We ran r2SCAN meta-GGA on Al substituting for Co at the coincidence interface of CoAl(110) with Si-terminated 3C-SiC(111) (one antisite atom per 0.90 nm², matched at 8:11 surface cells, rotated by 12.4°, SiC strained by 3.1% and -3.3%) (remark: not checked against measurements; an idealized interface, with no sites tried inside the SiC; the host has moments that may be an artifact; may not be fully relaxed; the interface was relaxed in a higher electronic state) and found that its energy change on moving the solute from a substitutional site in bulk CoAl to the most stable segregation site is -1.11 eV.